DFT results

ruthenium silicide (Ru<sub>4</sub>Si<sub>3</sub>) in Pnma, 600 K
functional: DFT-r2SCAN
frequency at 50% cumulative lattice thermal conductivity: 72 1/cm
frequency at 90% cumulative lattice thermal conductivity: 189 1/cm

barium bismuth indium sulfide (Ba<sub>2</sub>BiInS<sub>5</sub>) in Cmc2<sub>1</sub>, 600 K
functional: r2SCAN+rVV10
frequency at 50% cumulative lattice thermal conductivity: 33 1/cm
frequency at 90% cumulative lattice thermal conductivity: 98 1/cm